Calculated properties

A surface Si atom (bonded to 3 O, and to O of the adsorbate; 1.3 Å below the adsorbate-free surface's top heavy atom) beside reacted MoOCl4 (inserted into a surface Si-O bond) on dehydrated a-SiO2 (strained, exposed Si sites, 1.4 free OH nm⁻²) (θ = 0.69 nm⁻²) was studied in r2SCAN on r2SCAN+rVV10 geometries (remark: one small patch, and a learned potential made the glass; the surface is metastable, as it has a lower form; other products may be lower), where its ground-state Bader charge of Si equals 3.23 e and its Si Bader charge (core-hole state, incl. hole charge) equals 3.47 e.
Within r2SCAN on r2SCAN+rVV10 geometries, a Sn atom (bonded to 4 N, and to 2 Mo of the surface) of intact adsorbed Sn(NMe2)4 on adsorbate-free Mo(110) (θ = 0.89 nm⁻²) (remark: at best metastable, as a reacted form is lower) is found to have a ground-state Bader charge of Sn of 1.44 e, a Sn Bader charge (core-hole state, incl. hole charge) of 1.47 e and a ΔN_Bader of the adsorbate (core-hole state minus ground state, overestimates charge transfer) of 0.90.
the Ca atom adsorbed on the mixed Ca–Si termination of CrB-type CaSi(001) (unreconstructed) was studied in DFT-PBEsol (remark: the same calculation in r2SCAN missed its lab check on pure metals' adatoms; this ideal face wouldn't be stable in equilibrium), where its activation energy for migration along [100] equals 0.67 eV, its ΔEf + ΔEm for diffusive transport along [100], stoichiometric crystal at 300 °C equals 1.14 eV, its migration barrier perpendicular to [100] equals 0.92 eV and its activation energy Q for diffusion transverse to [100], formation plus migration, at exact stoichiometry and 300 °C equals 1.39 eV.
Within harmonic transition-state theory on RPBE//rev-vdW-DF2, *HCHO → *CH2 + *O on Ir(111) predosed with fluorine to 13.6 atoms nm⁻² (periodic surface cell of 1.03 square nanometres) (remark: the barrier may be too high, as the path starts above the reactants' lowest state) is found to have a log10 of the forward rate constant in s⁻¹ at 200 °C of -5.7, a log10 of the forward rate constant in s⁻¹ at 300 °C of -2.6, a log10 of the forward rate constant in s⁻¹ at 400 °C of -0.3 and a log10 of the reverse rate constant in s⁻¹ at 300 °C, per site at unit coverages of 11.7.